Simulation summary

LuSb2O4I [P4/mmm]
functional: DFT-r2SCAN
average Bader charge of Lu: 2.26 e
average Bader charge of Sb: 1.87 e
average Bader charge of O: -1.36 e
average Bader charge of I: -0.57 e